crystal	space group	system	method	remark	result
VSb4	C2/c	-	HSE06	doubtful: it relaxed to a cell whose proportions differ from the given one's by over 8%	E_f -0.2 eV/atom
Cs2Ge2TeSeS4	P1	-	PBEsol	doubtful	directionally averaged hole effective mass (harmonic mean) 1.118 m_0
SnSi3	Imm2	+0.8% axial strain in the [001] direction	PBEsol	-	cell volume per atom 23 Å³ per atom
TaNbPt4Al6	I4/mmm	-	PBEsol	-	c33 176.8 GPa; c44 89.35 GPa; Hill-averaged Poisson ratio 0.350; vL (polycrystal) 4.657 km s⁻¹; vt (polycrystal) 2.235 km s⁻¹; θD^el 302.8 K
Ca2AlVO6	Fm-3m	-	PET-MAD-S 1.6 (machine-learned potential)	-	bulk modulus K 194 GPa
Pd5Mg	P-62m	-	WC	-	calculated energy gap 0.0 eV
Ti2WIn	P4/mmm	-	optB88-vdW	-	cell volume per atom 17 Å³ per atom
Ca2Rh2Hg	Immm	-	PBEsol	without LO-TO splitting	highest Γ-point phonon frequency 217 cm-1
Hf8Rh2AgAu	I4/mmm	-2% (110) biaxial strain	r²SCAN	-	wavenumber of the lowest-lying optical phonon at the Brillouin zone centre (negative if imaginary) 57.54 cm-1
Sc2O2S	P-3m1	-	Hartree-Fock	-	calculated energy gap 10.6 eV
NaRhF6	R-3	-	LDA	-	E_f -2.0 eV/atom
ZnGaSnBi2Sb	Imm2	-	r²SCAN	-	a-axis length 4.507 Å; unit-cell parameter b 4.565 Å; unit-cell edge length c 19.13 Å; crystal density 6.696 g cm⁻³; mean NN distance 2.730 Å; mean Sb–neighbor distance (4 nearest neighbors) 2.665 Å
In3AlN3Sb	Cm	-	rev-vdW-DF2	doubtful: it includes the strain energy of another functional's geometry	E_f -0.1 eV/atom
CaMn2Si2N	I4/mmm	-	r²SCAN	not the ground state	wavenumber of the lowest-lying optical phonon at the Brillouin zone centre (negative if imaginary) 139.2 cm-1
MgBe2ZnS4	P-42m	+2% (001) biaxial strain, out-of-plane dimension fixed	SOGGA	-	ΔE vs. the undeformed cell 6.878 meV atom⁻¹; ⟨σ∥⟩ (tension positive) 3.217 GPa
Ga4AlAs3Sb2	R3m	-	r²SCAN	-	cell volume per atom 25 Å³ per atom
CdZnSeTe	I212121	at p = 6 GPa	HSE06	-	wavenumber of the lowest-lying optical phonon at the Brillouin zone centre (negative if imaginary) 34.76 cm-1
Ir4Ga3Zn	P4/mmm	-	LDA	-	E_f -0.4 eV/atom
Ti2W3C2N3	P3m1	-	HSE06	-	E_f -0.6 eV/atom
NiAg	R-3m	-	PBEsol+SOC	doubtful	total magnetic moment per atom 0.3 μB per atom
Ga3Al2Bi5	I-4m2	-	r²SCAN	-	density of electronic states g(E) within roughly 0.2 eV on either side of the Fermi level 0.033 states/eV per atom
MgScCuTe3	P21/m	-	PBEsol	doubtful: the gap is so narrow that the bands may be inverted	directionally averaged hole effective mass (harmonic mean) 0.364 m_0
ScAg	Cmcm	-	HSE06	-	density of electronic states g(E) within roughly 0.2 eV on either side of the Fermi level 0.472 states/eV per atom; mean Fermi speed 3.468 10⁵ m/s
Nb5TiCN5	P3m1	-	PBEsol	-	c33 800.7 GPa; c44 167.6 GPa; Hill-averaged Poisson ratio 0.242; vL (polycrystal) 8.626 km s⁻¹; vt (polycrystal) 5.032 km s⁻¹; θD^el 757.2 K